NbOI$_{2}$-type NbOClBr monolayer, Cl/Br bridge-ordered, metals dimerized across Cl, coherent switching, fixed cell; r²SCAN (remark: not checked against measurements); E$_{b}$ for polarization reversal 27.95 meV per 8-atom cell